* α-cristobalite SiO2(101) with 4.9 single silanols per nm², reaction Mg-O-H* + LaCp3 → Mg-O-La(C5H5)2* + CpH (next cycle's ligand exchange; following O-H* + MgCp2 → O-Mg(C5H5)* + CpH and then O-Mg(C5H5)* + H2O → O-Mg(OH)* + CpH; the grafted Mg is bonded to two O and one OH of the surface), 1.63 nm² cell: RPBE//r2SCAN+rVV10 (remark: not checked against measurements; the reference surface relaxed to a lower form; the starting fragment isn't quite the equation's) reactant E_ad (negative for exothermic adsorption) 0.46 eV, overall reaction energy ΔE (isolated reactants → isolated products) -0.63 eV, pre-desorption reaction energy E_rxn (vs. separated reactants) 0.08 eV, desorption energy of the gas-phase product -0.71 eV